DFT results

Q: What does HSE06 hybrid DFT give for a Re substitutional on Al in YAl<sub>3</sub>N<sub>4</sub> (space group No. 8) (an ordered alloy, on the 2a site with 4 N neighbours at a mean 1.96 Å)?
A: The nearest-neighbour Re–N distance, charge state +4 is 1.79 Å, the off-center displacement of Re (charge state +4) is 0.10 Å, the nearest-neighbour Re–N distance, charge state +3 is 1.81 Å, the off-center displacement of Re (charge state +3) is 0.08 Å, the nearest-neighbour Re–N distance, charge state +2 is 1.83 Å and the off-center displacement of Re (charge state +2) is 0.10 Å.